Formula, Space group, Case, Method, Remark, Result
amorphous In-Ga-Zn-O (In:Ga:Zn = 5:1:3), -, "O atom (neighbours Ga at 1.84 Å (which has 4 O), Ga at 1.91 Å (3 O), In at 2.16 Å (6 O); 3.09 Å from the defect) at an O vacancy (charge 0; the missing O was bonded to 2 In, 1 Ga and 1 Zn; nearest metals Ga at 1.7 Å, Zn at 1.7 Å, In at 2.5 Å, In at 3.0 Å and Ga at 3.5 Å)", r2SCAN, such values missed their lab check; a learned potential made the glass, ¹⁷O quadrupolar coupling constant C_Q 4.98 MHz; asymmetry ηQ of the quadrupole coupling tensor 0.46
the gas-phase dissociative ionization e⁻ + In(OH)2 → In(OH)⁺ + OH + 2 e⁻, -, -, B2GP-PLYP-D3(BJ)//ωB97X-D3(BJ), not checked against measurements, 0 K thermochemical threshold energy 10.81 eV
Co substituting for Si at the coincidence interface of Si-terminated CoSi2(111) with two sheets of graphene, -, "one antisite atom per 1.10 nm², matched at 3:7 surface cells, rotated by 10.9°, graphene strained by 0.1% and 0.1%", r2SCAN+rVV10, "not checked against measurements; an idealized interface, with no sites tried inside the graphene", "free-surface segregation energy of an antisite atom in CoSi2, segregated to the CoSi2 fracture surface (negative if bound) -0.95 eV"
BuOH adsorbed on bare TiN(100), -, "coverage 0.86 per nm², intact", r2SCAN+rVV10, -, net charge of the adsorbed species by Bader partitioning -0.05 e; adsorption-induced work function change -0.52 eV
free pair of neutral technetium and tellurium atoms, -, "pair energy minus the sum of the isolated-atom energies, lowest state found", scalar-relativistic CCSD(T), not checked against measurements, interaction energy at a separation of 0.8 Å 631.3 eV; interaction energy at a separation of 0.9 Å 398.8 eV; interaction energy at a separation of 1 Å 260.0 eV; interaction energy at a separation of 1.1 Å 171.8 eV; interaction energy at a separation of 1.2 Å 113.9 eV; interaction energy at a separation of 1.3 Å 75.21 eV
unpassivated silicon (100) in the p(2×2) tilted-dimer structure, -, "B atom (in B2H6; bonded to 4 H) of reacted B2H6 (rearranged), at a coverage of 0.85/nm²", HSE06 ΔSCF on r2SCAN+rVV10 geometries, not checked against measurements; other products may be lower, B 1s core-level shift with respect to B bound to 4 H and another B in gaseous B2H6 -2.54 eV
amorphous HfO2 and amorphous SiO2 between TiN(001) electrodes with 1.7 more O per nm², -, O atom (bonded to 2 Si at 1.60 to 1.63 Å with an angle of 148°; 4.4 Å into the amorphous SiO2 from the electrode's outer plane) in a stack, PBEsol ΔSCF on r2SCAN geometries, atoms' shifts narrowly missed their lab check; one small model of the interface; the shift's zero is unsure by a few tenths of an eV; includes this model's interface dipole, "O 1s peak shift toward higher binding energy from the average position in a-HfO2 at 3 to 5.5 Å from the metal surface 1.78 eV; initial-state O 1s binding-energy shift, referenced to the average in the a-HfO2 at 3–5.5 Å from the metal 0.21 eV; screening contribution to the O 1s binding energy shift relative to the average at 3–5.5 Å from the metal in amorphous HfO2 1.57 eV"
amorphous SiO2 with 4.1 OH per nm², -, "HfCl4 adsorbed on a full inhibitor layer of CF3COOH (bound by CF3COOH + OH* → C2O2F3* + H2O; 3.4 per nm²), less one molecule per cell,, 1.45 nm² cell, gas at 10 Pa", transition-state theory on ωB97M-V//r2SCAN+rVV10, not checked against measurements; one patch of a glass that a learned potential made; the slab has a lower form; with estimated vibrations, "common logarithm of the fraction of sites occupied by the intact molecule at equilibrium at 250 °C, disregarding reactions -3.5"
interstitial oxygen in amorphous indium zinc oxide (In:Zn = 1:5), -, "at a site where it rests at charge 0 as a peroxide ion, with O bonded to In at 2.13 Å, In at 2.44 Å, and O bonded to Zn at 1.97 Å, Zn at 2.07 Å, In at 2.22 Å", HISS, "a learned potential made the glass; not checked against measurements, and a related check on crystals missed; one site in one model", charge-state transition level (0/2−) under the CBM 1.44 eV; charge-state transition level (0/2−) referenced to the VBM 1.64 eV
"zinc-blende ZnS(110), with one H2S for each top Zn, a third of them split into SH and H", -, "band of the S-H stretch of SH2 bonded to Zn (the 5th highest in wavenumber of 6 such; one mode per cell), 1.2 nm² cell", rev-vdW-DF2, not checked against measurements, "infrared intensity I⊥ (per cell, field perpendicular to the surface plane) 35 km/mol"
LuZnSn2, P4/nmm, DFT-r2SCAN optimised crystal structure, r2SCAN with spin–orbit coupling, -, average Fermi velocity 8.64 ×10⁵ m/s
substitutional Co on Ru sites at the Σ3 (111)[1-10] STGB in CsCl-structured RuAl, -, solute concentration per unit boundary area: 6.49 nm⁻², LDA, the functionals differ on the solute's moment, magnetic moment at the Co solute site 0.00 Bohr magnetons
CaIrIn4, Pmma, "r²SCAN geometry, b < c < a setting", HSE06 + Boltzmann transport with a constant relaxation time, the same calculation in r2SCAN missed its lab check on Hall coefficients for a constant mean free path, "normal Hall coefficient at 295 K (low field along a, negative for n-type conduction) 8.73 ×10⁻¹⁰ m³/C; ordinary Hall coefficient R0 at 295 K in a weak field parallel to b (negative for electron-like carriers) 9.56 ×10⁻¹⁰ m³/C; low-field ordinary Hall coefficient RH at 295 K for B ∥ c 8.25 ×10⁻¹⁰ m³/C; direction-averaged ordinary low-field Hall coefficient RH at 295 K (negative for electrons) 8.85 ×10⁻¹⁰ m³/C"
Ni_Rh in the outermost atomic layer of Rh(100), -, -, r2SCAN+rVV10 on rescaled rev-vdW-DF2 geometries, "the same calculation in rev-vdW-DF2 missed its lab check on pure metals; run without spin, though it may be magnetic", "formation energy of substitutional Ni with respect to elemental solid Rh and ferromagnetic bulk Ni 0.08 eV; seg. energy (ref. like site at depth 3.7 Å, negative favors this site) -0.23 eV"
gaseous PdOCl, -, name: chlorooxopalladium, ωB97X-D3(BJ), -, Hirshfeld charge of the palladium atom 0.70 e; Hirshfeld charge of the oxygen atom -0.26 e; Hirshfeld charge of the chlorine atom -0.44 e; Hirshfeld spin density on Pd 1.52; Hirshfeld spin density on O 1.32; Hirshfeld spin density on Cl 0.16
gaseous WBr2, -, name: tungsten dibromide, r2SCAN-D4//ωB97X-D3(BJ), not checked against measurements, vertical ionisation energy (VIE) 7.95 eV; adiabatic ionization potential 7.76 eV; electron affinity (vertical) 1.52 eV
amorphous In-Ga-Zn-O (In:Ga:Zn = 2:1:1), -, "O atom (bonded to 2 In and 2 Zn; 2.94 Å from the defect) at an O vacancy holding two H (charge +2; as one H on metal and a hydroxyl; the missing O was bonded to 2 In and 2 Zn; nearest metals Zn at 1.9 Å, In at 2.2 Å, In at 2.2 Å, Zn at 2.6 Å and Zn at 3.5 Å)", r2SCAN, such values missed their lab check; a learned potential made the glass, ¹⁷O quadrupolar coupling constant C_Q -2.23 MHz; asymmetry ηQ of the quadrupole coupling tensor 0.69
vapor-phase elimination of atomic H from SiH2Cl2 to give SiHCl2, -, -, ωB97M-V//ωB97X-D3(BJ), not checked against measurements, BDE at 0 K 3.90 eV
wurtzite AlN, P63mc, interstitial Mg, HSE06, this charge state isn't settled, "nearest-neighbour Mg–N distance, charge state +2 2.01 angstrom; nearest-neighbour Mg–N distance, charge state 0 2.00 angstrom"
the aqueous equilibrium H2CO3 ⇌ HCO3⁻ + H⁺, -, "ligand, in any protonation state: carbonate", LC-ωPBE-D3(BJ)/SMD//B3LYP-D4 with no outer waters and a literature proton hydration energy, the same calculation in ωB97M-V/SMD missed its lab check; the method's mean absolute error on like measurements is 3.8 log units, pK_a at 25 °C 4.3
Cu(111) (clean surface), -, "bis(ethylcyclopentadienyl)ruthenium adsorbed on a full inhibitor layer of 3-hexyne (bound by hexyne → C6H9* + ½ H2; 2.7 per nm²), supercell area of 1.48 nm²", r2SCAN+rVV10, not checked against measurements, non-dissociative adsorption energy (negative if bound) -0.67 eV
gas-phase reaction Al(N(CH3)2)2F → Al(N(CH3)2)F + N(CH3)2, -, -, rev-vdW-DF2//PBE0-D3(BJ), not checked against measurements, ΔH_298K of reaction 353.1 kJ/mol
aqueous [Cu(OH)(H2O)5]²⁺, -, "octahedral, triplet", ωB97M-V/SMD//B3LYP-D4 with no outer waters, "a ligand is largely a radical, so the oxidation state is only formal", IAO net charge q(Cu) 1.48 e; average net charge per water ligand from IAO population analysis 0.10 e; hydroxide ligand IAO charge 0.03 e; most positive IAO partial charge among the hydrogen atoms 0.444 e; atomic spin population of copper 0.80
gas-phase dissociation Ti(allyl)Cl3 → TiCl3 + allyl, -, -, B2GP-PLYP-D3(BJ)//ωB97X-D3(BJ), not checked against measurements, BDE at 0 K 2.03 eV